crystal; space group; case; method; calculated band gap [eV]
NaAgRuCl6; P312, no. 149; -; r²SCAN; 0.0
CsAsH; C2/m, no. 12; -; TASK; 2.0
PbHg3S4; P-43m, no. 215; -; HSE06; 1.2
TiPtSi2; Pmmm, no. 47; -3% axial strain in the [010] direction; BLYP; 0.0
CaTiIrAl; P4222, no. 93; -; HSE12s; 0.4
ordered TiSe1.25S0.75; Pm, no. 6; in the unit cell of Hf4Se5S3; HSE06+D3(BJ); 0.6
C6H12S2; P-1, no. 2; 0.5 GPa; HSE06+D3; 3.4
PdPt5; C2/m, no. 12; -; PBEsol; 0.0
Ca3Ga2O6; I4/mmm, no. 139; -; SCAN; 2.1
MgZnSi; P63/mmc, no. 194; -; HSE06; 0.0
Pd5Al3; Cmmm; -; PBEsol+DMFT; 0.0
PbF4; C2/c, no. 15; -; HSE06+D3; 2.8